Simulation summary

Cd2AsI (I-42d), temperature: 300
functional: Boltzmann equation in PET-OMAD, on a structure that the potential relaxed and DFT didn't
coherence fraction κC/κL at 300 K (MLIP, BTE): 14.17 %
τ_4ph⁻¹/τ_tot⁻¹ for heat-carrying phonons at T = 300 K (machine-learned potential, Boltzmann equation): 36.8 %
phonon mean free path at 50% cumulative lattice thermal conductivity at 300 K (BTE, machine-learning potential): 28.3 nm
a-axis lattice thermal conductivity at 300 K (BTE, machine-learned potential): 0.76 W/m-K
b-axis lattice thermal conductivity at 300 K (machine-learned interatomic potential, phonon BTE): 0.76 W/m-K
lattice thermal conductivity κL in the c direction at 300 K from the phonon BTE with a machine learning interatomic potential: 0.71 W/m-K

WIn6O12 (R-3), temperature: 300
functional: Boltzmann equation in PET-MAD, on a structure that the potential relaxed and DFT didn't
coherence fraction κC/κL at 300 K (MLIP, BTE): 22.02 %
τ_4ph⁻¹/τ_tot⁻¹ for heat-carrying phonons at T = 300 K (machine-learned potential, Boltzmann equation): 4.5 %
phonon mean free path at 50% cumulative lattice thermal conductivity at 300 K (BTE, machine-learning potential): 17.4 nm
a-axis lattice thermal conductivity at 300 K (BTE, machine-learned potential): 2.53 W/m-K
b-axis lattice thermal conductivity at 300 K (machine-learned interatomic potential, phonon BTE): 2.53 W/m-K
lattice thermal conductivity κL in the c direction at 300 K from the phonon BTE with a machine learning interatomic potential: 3.91 W/m-K

BaSnGe (P3m1), temperature: 300
functional: Boltzmann equation in PET-MAD, on a structure that the potential relaxed and DFT didn't
coherence fraction κC/κL at 300 K (MLIP, BTE): 2.12 %
τ_4ph⁻¹/τ_tot⁻¹ for heat-carrying phonons at T = 300 K (machine-learned potential, Boltzmann equation): 9.4 %
phonon mean free path at 50% cumulative lattice thermal conductivity at 300 K (BTE, machine-learning potential): 16.9 nm
a-axis lattice thermal conductivity at 300 K (BTE, machine-learned potential): 4.73 W/m-K
b-axis lattice thermal conductivity at 300 K (machine-learned interatomic potential, phonon BTE): 4.73 W/m-K
lattice thermal conductivity κL in the c direction at 300 K from the phonon BTE with a machine learning interatomic potential: 4.16 W/m-K

Ga2CdSiP4 (I-4), temperature: 300
functional: Boltzmann equation in PET-MAD, on a structure that the potential relaxed and DFT didn't
coherence fraction κC/κL at 300 K (MLIP, BTE): 0.38 %
τ_4ph⁻¹/τ_tot⁻¹ for heat-carrying phonons at T = 300 K (machine-learned potential, Boltzmann equation): 7.9 %
phonon mean free path at 50% cumulative lattice thermal conductivity at 300 K (BTE, machine-learning potential): 428.6 nm
a-axis lattice thermal conductivity at 300 K (BTE, machine-learned potential): 19.71 W/m-K
b-axis lattice thermal conductivity at 300 K (machine-learned interatomic potential, phonon BTE): 19.71 W/m-K
lattice thermal conductivity κL in the c direction at 300 K from the phonon BTE with a machine learning interatomic potential: 15.61 W/m-K

Cu3O4 (P21/c), temperature: 300
functional: Boltzmann equation in PET-MAD, on a structure that the potential relaxed and DFT didn't
coherence fraction κC/κL at 300 K (MLIP, BTE): 0.68 %
τ_4ph⁻¹/τ_tot⁻¹ for heat-carrying phonons at T = 300 K (machine-learned potential, Boltzmann equation): 3.7 %
phonon mean free path at 50% cumulative lattice thermal conductivity at 300 K (BTE, machine-learning potential): 81.5 nm
a-axis lattice thermal conductivity at 300 K (BTE, machine-learned potential): 18.84 W/m-K
b-axis lattice thermal conductivity at 300 K (machine-learned interatomic potential, phonon BTE): 40.39 W/m-K
lattice thermal conductivity κL in the c direction at 300 K from the phonon BTE with a machine learning interatomic potential: 37.62 W/m-K

ZnO (P63mc), temperature: 300
functional: Boltzmann equation in PET-MAD, on a structure that the potential relaxed and DFT didn't
coherence fraction κC/κL at 300 K (MLIP, BTE): 0.24 %
τ_4ph⁻¹/τ_tot⁻¹ for heat-carrying phonons at T = 300 K (machine-learned potential, Boltzmann equation): 14.3 %
phonon mean free path at 50% cumulative lattice thermal conductivity at 300 K (BTE, machine-learning potential): 135.3 nm
a-axis lattice thermal conductivity at 300 K (BTE, machine-learned potential): 50.01 W/m-K
b-axis lattice thermal conductivity at 300 K (machine-learned interatomic potential, phonon BTE): 50.01 W/m-K
lattice thermal conductivity κL in the c direction at 300 K from the phonon BTE with a machine learning interatomic potential: 63.33 W/m-K
expt.: ZnO (wurtzite, P63mc): thermal conductivity = 60 W/(m K) (in the basal plane), thermal conductivity = 69 W/(m K) (along c)

WHfCu6Te8 (F-43m), temperature: 300
functional: Boltzmann equation in PET-MAD, on a structure that the potential relaxed and DFT didn't
coherence fraction κC/κL at 300 K (MLIP, BTE): 1.94 %
τ_4ph⁻¹/τ_tot⁻¹ for heat-carrying phonons at T = 300 K (machine-learned potential, Boltzmann equation): 8.2 %
phonon mean free path at 50% cumulative lattice thermal conductivity at 300 K (BTE, machine-learning potential): 94.0 nm
a-axis lattice thermal conductivity at 300 K (BTE, machine-learned potential): 4.04 W/m-K
b-axis lattice thermal conductivity at 300 K (machine-learned interatomic potential, phonon BTE): 4.04 W/m-K
lattice thermal conductivity κL in the c direction at 300 K from the phonon BTE with a machine learning interatomic potential: 4.04 W/m-K

SnTiO4 (I41md), temperature: 300
functional: Boltzmann equation in PET-MAD, on a structure that the potential relaxed and DFT didn't
coherence fraction κC/κL at 300 K (MLIP, BTE): 16.00 %
τ_4ph⁻¹/τ_tot⁻¹ for heat-carrying phonons at T = 300 K (machine-learned potential, Boltzmann equation): 21.0 %
phonon mean free path at 50% cumulative lattice thermal conductivity at 300 K (BTE, machine-learning potential): 7.5 nm
a-axis lattice thermal conductivity at 300 K (BTE, machine-learned potential): 4.53 W/m-K
b-axis lattice thermal conductivity at 300 K (machine-learned interatomic potential, phonon BTE): 4.53 W/m-K
lattice thermal conductivity κL in the c direction at 300 K from the phonon BTE with a machine learning interatomic potential: 6.36 W/m-K

PtYSbO6 (P312), temperature: 300
functional: Boltzmann equation in PET-MAD, on a structure that the potential relaxed and DFT didn't
coherence fraction κC/κL at 300 K (MLIP, BTE): 1.11 %
τ_4ph⁻¹/τ_tot⁻¹ for heat-carrying phonons at T = 300 K (machine-learned potential, Boltzmann equation): 3.1 %
phonon mean free path at 50% cumulative lattice thermal conductivity at 300 K (BTE, machine-learning potential): 52.5 nm
a-axis lattice thermal conductivity at 300 K (BTE, machine-learned potential): 14.31 W/m-K
b-axis lattice thermal conductivity at 300 K (machine-learned interatomic potential, phonon BTE): 14.31 W/m-K
lattice thermal conductivity κL in the c direction at 300 K from the phonon BTE with a machine learning interatomic potential: 8.78 W/m-K

Sn6Cu6Pb3Ba9Sb2S32 (R3), temperature: 300
functional: Boltzmann equation in PET-MAD, on a structure that the potential relaxed and DFT didn't
coherence fraction κC/κL at 300 K (MLIP, BTE): 41.57 %
τ_4ph⁻¹/τ_tot⁻¹ for heat-carrying phonons at T = 300 K (machine-learned potential, Boltzmann equation): 6.6 %
phonon mean free path at 50% cumulative lattice thermal conductivity at 300 K (BTE, machine-learning potential): 40.1 nm
a-axis lattice thermal conductivity at 300 K (BTE, machine-learned potential): 0.45 W/m-K
b-axis lattice thermal conductivity at 300 K (machine-learned interatomic potential, phonon BTE): 0.45 W/m-K
lattice thermal conductivity κL in the c direction at 300 K from the phonon BTE with a machine learning interatomic potential: 0.47 W/m-K

MoLaN3 (C2/c), temperature: 300
functional: Boltzmann equation in PET-MAD, on a structure that the potential relaxed and DFT didn't
coherence fraction κC/κL at 300 K (MLIP, BTE): 10.56 %
τ_4ph⁻¹/τ_tot⁻¹ for heat-carrying phonons at T = 300 K (machine-learned potential, Boltzmann equation): 7.0 %
phonon mean free path at 50% cumulative lattice thermal conductivity at 300 K (BTE, machine-learning potential): 9.4 nm
a-axis lattice thermal conductivity at 300 K (BTE, machine-learned potential): 2.26 W/m-K
b-axis lattice thermal conductivity at 300 K (machine-learned interatomic potential, phonon BTE): 2.49 W/m-K
lattice thermal conductivity κL in the c direction at 300 K from the phonon BTE with a machine learning interatomic potential: 3.69 W/m-K

Ta2CuO6 (P21/c), temperature: 300
functional: Boltzmann equation in PET-OMat, on a structure that the potential relaxed and DFT didn't
coherence fraction κC/κL at 300 K (MLIP, BTE): 16.04 %
τ_4ph⁻¹/τ_tot⁻¹ for heat-carrying phonons at T = 300 K (machine-learned potential, Boltzmann equation): 10.6 %
phonon mean free path at 50% cumulative lattice thermal conductivity at 300 K (BTE, machine-learning potential): 12.5 nm
a-axis lattice thermal conductivity at 300 K (BTE, machine-learned potential): 3.48 W/m-K
b-axis lattice thermal conductivity at 300 K (machine-learned interatomic potential, phonon BTE): 3.70 W/m-K
lattice thermal conductivity κL in the c direction at 300 K from the phonon BTE with a machine learning interatomic potential: 3.12 W/m-K

LuAlO3 (P63cm), temperature: 300
functional: Boltzmann equation in PET-MAD, on a structure that the potential relaxed and DFT didn't
coherence fraction κC/κL at 300 K (MLIP, BTE): 5.00 %
τ_4ph⁻¹/τ_tot⁻¹ for heat-carrying phonons at T = 300 K (machine-learned potential, Boltzmann equation): 5.0 %
phonon mean free path at 50% cumulative lattice thermal conductivity at 300 K (BTE, machine-learning potential): 77.9 nm
a-axis lattice thermal conductivity at 300 K (BTE, machine-learned potential): 13.02 W/m-K
b-axis lattice thermal conductivity at 300 K (machine-learned interatomic potential, phonon BTE): 13.02 W/m-K
lattice thermal conductivity κL in the c direction at 300 K from the phonon BTE with a machine learning interatomic potential: 15.60 W/m-K
expt.: LuAlO3 (perovskite, Pnma): thermal conductivity = 11 W/(m K) (single crystal, undoped, approximate literature average), thermal conductivity = 11 W/(m K) (298 K, undoped, average of literature values)

In4AsP3 (P-43m), temperature: 300
functional: Boltzmann equation in PET-MAD, on a structure that the potential relaxed and DFT didn't
coherence fraction κC/κL at 300 K (MLIP, BTE): 0.46 %
τ_4ph⁻¹/τ_tot⁻¹ for heat-carrying phonons at T = 300 K (machine-learned potential, Boltzmann equation): 25.1 %
phonon mean free path at 50% cumulative lattice thermal conductivity at 300 K (BTE, machine-learning potential): 881.0 nm
a-axis lattice thermal conductivity at 300 K (BTE, machine-learned potential): 42.17 W/m-K
b-axis lattice thermal conductivity at 300 K (machine-learned interatomic potential, phonon BTE): 42.17 W/m-K
lattice thermal conductivity κL in the c direction at 300 K from the phonon BTE with a machine learning interatomic potential: 42.17 W/m-K

Sn2SeS (Pmc21), temperature: 300
functional: Boltzmann equation in PET-MAD, on a structure that the potential relaxed and DFT didn't
coherence fraction κC/κL at 300 K (MLIP, BTE): 3.63 %
τ_4ph⁻¹/τ_tot⁻¹ for heat-carrying phonons at T = 300 K (machine-learned potential, Boltzmann equation): 11.7 %
phonon mean free path at 50% cumulative lattice thermal conductivity at 300 K (BTE, machine-learning potential): 10.5 nm
a-axis lattice thermal conductivity at 300 K (BTE, machine-learned potential): 3.55 W/m-K
b-axis lattice thermal conductivity at 300 K (machine-learned interatomic potential, phonon BTE): 1.48 W/m-K
lattice thermal conductivity κL in the c direction at 300 K from the phonon BTE with a machine learning interatomic potential: 0.81 W/m-K

Mg2SeS (R-3m), temperature: 300
functional: Boltzmann equation in PET-MAD, on a structure that the potential relaxed and DFT didn't
coherence fraction κC/κL at 300 K (MLIP, BTE): 4.34 %
τ_4ph⁻¹/τ_tot⁻¹ for heat-carrying phonons at T = 300 K (machine-learned potential, Boltzmann equation): 11.6 %
phonon mean free path at 50% cumulative lattice thermal conductivity at 300 K (BTE, machine-learning potential): 13.4 nm
a-axis lattice thermal conductivity at 300 K (BTE, machine-learned potential): 5.06 W/m-K
b-axis lattice thermal conductivity at 300 K (machine-learned interatomic potential, phonon BTE): 5.06 W/m-K
lattice thermal conductivity κL in the c direction at 300 K from the phonon BTE with a machine learning interatomic potential: 5.06 W/m-K

SnYLi (F-43m), temperature: 300
functional: Boltzmann equation in PET-MAD, on a structure that the potential relaxed and DFT didn't
coherence fraction κC/κL at 300 K (MLIP, BTE): 0.00 %
τ_4ph⁻¹/τ_tot⁻¹ for heat-carrying phonons at T = 300 K (machine-learned potential, Boltzmann equation): 26.0 %
phonon mean free path at 50% cumulative lattice thermal conductivity at 300 K (BTE, machine-learning potential): 551.7 nm
a-axis lattice thermal conductivity at 300 K (BTE, machine-learned potential): 14.60 W/m-K
b-axis lattice thermal conductivity at 300 K (machine-learned interatomic potential, phonon BTE): 14.60 W/m-K
lattice thermal conductivity κL in the c direction at 300 K from the phonon BTE with a machine learning interatomic potential: 14.60 W/m-K

InAuZr (F-43m), temperature: 300
functional: Boltzmann equation in PET-MAD, on a structure that the potential relaxed and DFT didn't
coherence fraction κC/κL at 300 K (MLIP, BTE): 1.22 %
τ_4ph⁻¹/τ_tot⁻¹ for heat-carrying phonons at T = 300 K (machine-learned potential, Boltzmann equation): 6.4 %
phonon mean free path at 50% cumulative lattice thermal conductivity at 300 K (BTE, machine-learning potential): 69.3 nm
a-axis lattice thermal conductivity at 300 K (BTE, machine-learned potential): 6.86 W/m-K
b-axis lattice thermal conductivity at 300 K (machine-learned interatomic potential, phonon BTE): 6.86 W/m-K
lattice thermal conductivity κL in the c direction at 300 K from the phonon BTE with a machine learning interatomic potential: 6.86 W/m-K

AlAsO4 (I41md), temperature: 300
functional: Boltzmann equation in PET-MAD, on a structure that the potential relaxed and DFT didn't
coherence fraction κC/κL at 300 K (MLIP, BTE): 2.11 %
τ_4ph⁻¹/τ_tot⁻¹ for heat-carrying phonons at T = 300 K (machine-learned potential, Boltzmann equation): 2.8 %
phonon mean free path at 50% cumulative lattice thermal conductivity at 300 K (BTE, machine-learning potential): 67.6 nm
a-axis lattice thermal conductivity at 300 K (BTE, machine-learned potential): 24.36 W/m-K
b-axis lattice thermal conductivity at 300 K (machine-learned interatomic potential, phonon BTE): 24.36 W/m-K
lattice thermal conductivity κL in the c direction at 300 K from the phonon BTE with a machine learning interatomic potential: 31.12 W/m-K

TiAlSbO6 (P42nm), temperature: 300
functional: Boltzmann equation in PET-MAD, on a structure that the potential relaxed and DFT didn't
coherence fraction κC/κL at 300 K (MLIP, BTE): 3.62 %
τ_4ph⁻¹/τ_tot⁻¹ for heat-carrying phonons at T = 300 K (machine-learned potential, Boltzmann equation): 4.2 %
phonon mean free path at 50% cumulative lattice thermal conductivity at 300 K (BTE, machine-learning potential): 60.0 nm
a-axis lattice thermal conductivity at 300 K (BTE, machine-learned potential): 14.33 W/m-K
b-axis lattice thermal conductivity at 300 K (machine-learned interatomic potential, phonon BTE): 14.33 W/m-K
lattice thermal conductivity κL in the c direction at 300 K from the phonon BTE with a machine learning interatomic potential: 16.28 W/m-K

WAlO4 (C2/m), temperature: 300
functional: Boltzmann equation in PET-MAD, on a structure that the potential relaxed and DFT didn't
coherence fraction κC/κL at 300 K (MLIP, BTE): 1.48 %
τ_4ph⁻¹/τ_tot⁻¹ for heat-carrying phonons at T = 300 K (machine-learned potential, Boltzmann equation): 2.7 %
phonon mean free path at 50% cumulative lattice thermal conductivity at 300 K (BTE, machine-learning potential): 63.0 nm
a-axis lattice thermal conductivity at 300 K (BTE, machine-learned potential): 25.14 W/m-K
b-axis lattice thermal conductivity at 300 K (machine-learned interatomic potential, phonon BTE): 41.34 W/m-K
lattice thermal conductivity κL in the c direction at 300 K from the phonon BTE with a machine learning interatomic potential: 23.39 W/m-K

SnCdCs2Se4 (C2/c), temperature: 300
functional: Boltzmann equation in PET-MAD, on a structure that the potential relaxed and DFT didn't
coherence fraction κC/κL at 300 K (MLIP, BTE): 54.38 %
τ_4ph⁻¹/τ_tot⁻¹ for heat-carrying phonons at T = 300 K (machine-learned potential, Boltzmann equation): 20.3 %
phonon mean free path at 50% cumulative lattice thermal conductivity at 300 K (BTE, machine-learning potential): 7.4 nm
a-axis lattice thermal conductivity at 300 K (BTE, machine-learned potential): 0.24 W/m-K
b-axis lattice thermal conductivity at 300 K (machine-learned interatomic potential, phonon BTE): 0.25 W/m-K
lattice thermal conductivity κL in the c direction at 300 K from the phonon BTE with a machine learning interatomic potential: 0.20 W/m-K

Tl8Al6Si6O24BrF (P23), temperature: 300
functional: Boltzmann equation in PET-MAD, on a structure that the potential relaxed and DFT didn't
coherence fraction κC/κL at 300 K (MLIP, BTE): 53.93 %
τ_4ph⁻¹/τ_tot⁻¹ for heat-carrying phonons at T = 300 K (machine-learned potential, Boltzmann equation): 12.0 %
phonon mean free path at 50% cumulative lattice thermal conductivity at 300 K (BTE, machine-learning potential): 1.5 nm
a-axis lattice thermal conductivity at 300 K (BTE, machine-learned potential): 1.07 W/m-K
b-axis lattice thermal conductivity at 300 K (machine-learned interatomic potential, phonon BTE): 1.07 W/m-K
lattice thermal conductivity κL in the c direction at 300 K from the phonon BTE with a machine learning interatomic potential: 1.07 W/m-K

Na2KAs (Fm-3m), temperature: 300
functional: Boltzmann equation in PET-MAD, on a structure that the potential relaxed and DFT didn't
coherence fraction κC/κL at 300 K (MLIP, BTE): 19.35 %
τ_4ph⁻¹/τ_tot⁻¹ for heat-carrying phonons at T = 300 K (machine-learned potential, Boltzmann equation): 13.7 %
phonon mean free path at 50% cumulative lattice thermal conductivity at 300 K (BTE, machine-learning potential): 2.8 nm
a-axis lattice thermal conductivity at 300 K (BTE, machine-learned potential): 0.91 W/m-K
b-axis lattice thermal conductivity at 300 K (machine-learned interatomic potential, phonon BTE): 0.91 W/m-K
lattice thermal conductivity κL in the c direction at 300 K from the phonon BTE with a machine learning interatomic potential: 0.91 W/m-K

HfS2 (P-3m1), temperature: 300
functional: Boltzmann equation in PET-OMAD, on a structure that the potential relaxed and DFT didn't
coherence fraction κC/κL at 300 K (MLIP, BTE): 0.63 %
τ_4ph⁻¹/τ_tot⁻¹ for heat-carrying phonons at T = 300 K (machine-learned potential, Boltzmann equation): 8.8 %
phonon mean free path at 50% cumulative lattice thermal conductivity at 300 K (BTE, machine-learning potential): 71.2 nm
a-axis lattice thermal conductivity at 300 K (BTE, machine-learned potential): 15.35 W/m-K
b-axis lattice thermal conductivity at 300 K (machine-learned interatomic potential, phonon BTE): 15.35 W/m-K
lattice thermal conductivity κL in the c direction at 300 K from the phonon BTE with a machine learning interatomic potential: 1.18 W/m-K

TaSbO5 (F-43m), temperature: 300
functional: Boltzmann equation in PET-MAD, on a structure that the potential relaxed and DFT didn't
coherence fraction κC/κL at 300 K (MLIP, BTE): 4.00 %
τ_4ph⁻¹/τ_tot⁻¹ for heat-carrying phonons at T = 300 K (machine-learned potential, Boltzmann equation): 6.0 %
phonon mean free path at 50% cumulative lattice thermal conductivity at 300 K (BTE, machine-learning potential): 76.5 nm
a-axis lattice thermal conductivity at 300 K (BTE, machine-learned potential): 8.05 W/m-K
b-axis lattice thermal conductivity at 300 K (machine-learned interatomic potential, phonon BTE): 8.05 W/m-K
lattice thermal conductivity κL in the c direction at 300 K from the phonon BTE with a machine learning interatomic potential: 8.05 W/m-K

Dy2O2S (P63/mmc), temperature: 300
functional: Boltzmann equation in PET-OMat, on a structure that the potential relaxed and DFT didn't
coherence fraction κC/κL at 300 K (MLIP, BTE): 1.00 %
τ_4ph⁻¹/τ_tot⁻¹ for heat-carrying phonons at T = 300 K (machine-learned potential, Boltzmann equation): 5.0 %
phonon mean free path at 50% cumulative lattice thermal conductivity at 300 K (BTE, machine-learning potential): 45.3 nm
a-axis lattice thermal conductivity at 300 K (BTE, machine-learned potential): 14.19 W/m-K
b-axis lattice thermal conductivity at 300 K (machine-learned interatomic potential, phonon BTE): 14.19 W/m-K
lattice thermal conductivity κL in the c direction at 300 K from the phonon BTE with a machine learning interatomic potential: 8.11 W/m-K

Cd2Ge3TeS5 (Cc), temperature: 300
functional: Boltzmann equation in PET-MAD, on a structure that the potential relaxed and DFT didn't
coherence fraction κC/κL at 300 K (MLIP, BTE): 30.96 %
τ_4ph⁻¹/τ_tot⁻¹ for heat-carrying phonons at T = 300 K (machine-learned potential, Boltzmann equation): 13.3 %
phonon mean free path at 50% cumulative lattice thermal conductivity at 300 K (BTE, machine-learning potential): 14.7 nm
a-axis lattice thermal conductivity at 300 K (BTE, machine-learned potential): 0.49 W/m-K
b-axis lattice thermal conductivity at 300 K (machine-learned interatomic potential, phonon BTE): 0.44 W/m-K
lattice thermal conductivity κL in the c direction at 300 K from the phonon BTE with a machine learning interatomic potential: 0.48 W/m-K

Bi3Li3Te2O12 (Ia-3d), temperature: 300
functional: Boltzmann equation in PET-MAD, on a structure that the potential relaxed and DFT didn't
coherence fraction κC/κL at 300 K (MLIP, BTE): 52.55 %
τ_4ph⁻¹/τ_tot⁻¹ for heat-carrying phonons at T = 300 K (machine-learned potential, Boltzmann equation): 9.8 %
phonon mean free path at 50% cumulative lattice thermal conductivity at 300 K (BTE, machine-learning potential): 12.5 nm
a-axis lattice thermal conductivity at 300 K (BTE, machine-learned potential): 1.33 W/m-K
b-axis lattice thermal conductivity at 300 K (machine-learned interatomic potential, phonon BTE): 1.33 W/m-K
lattice thermal conductivity κL in the c direction at 300 K from the phonon BTE with a machine learning interatomic potential: 1.33 W/m-K

ZnTeO3 (Pbca), temperature: 300
functional: Boltzmann equation in PET-OMAD, on a structure that the potential relaxed and DFT didn't
coherence fraction κC/κL at 300 K (MLIP, BTE): 28.61 %
τ_4ph⁻¹/τ_tot⁻¹ for heat-carrying phonons at T = 300 K (machine-learned potential, Boltzmann equation): 10.7 %
phonon mean free path at 50% cumulative lattice thermal conductivity at 300 K (BTE, machine-learning potential): 8.3 nm
a-axis lattice thermal conductivity at 300 K (BTE, machine-learned potential): 0.99 W/m-K
b-axis lattice thermal conductivity at 300 K (machine-learned interatomic potential, phonon BTE): 1.92 W/m-K
lattice thermal conductivity κL in the c direction at 300 K from the phonon BTE with a machine learning interatomic potential: 1.40 W/m-K

MgAg2SiPo4 (I-4), temperature: 300
functional: Boltzmann equation in PET-MAD, on a structure that the potential relaxed and DFT didn't
coherence fraction κC/κL at 300 K (MLIP, BTE): 3.82 %
τ_4ph⁻¹/τ_tot⁻¹ for heat-carrying phonons at T = 300 K (machine-learned potential, Boltzmann equation): 22.4 %
phonon mean free path at 50% cumulative lattice thermal conductivity at 300 K (BTE, machine-learning potential): 52.8 nm
a-axis lattice thermal conductivity at 300 K (BTE, machine-learned potential): 1.23 W/m-K
b-axis lattice thermal conductivity at 300 K (machine-learned interatomic potential, phonon BTE): 1.23 W/m-K
lattice thermal conductivity κL in the c direction at 300 K from the phonon BTE with a machine learning interatomic potential: 1.31 W/m-K

Y2Si2O7 (C2/m), temperature: 300
functional: Boltzmann equation in PET-MAD, on a structure that the potential relaxed and DFT didn't
coherence fraction κC/κL at 300 K (MLIP, BTE): 3.20 %
τ_4ph⁻¹/τ_tot⁻¹ for heat-carrying phonons at T = 300 K (machine-learned potential, Boltzmann equation): 11.0 %
phonon mean free path at 50% cumulative lattice thermal conductivity at 300 K (BTE, machine-learning potential): 36.7 nm
a-axis lattice thermal conductivity at 300 K (BTE, machine-learned potential): 11.06 W/m-K
b-axis lattice thermal conductivity at 300 K (machine-learned interatomic potential, phonon BTE): 6.55 W/m-K
lattice thermal conductivity κL in the c direction at 300 K from the phonon BTE with a machine learning interatomic potential: 8.02 W/m-K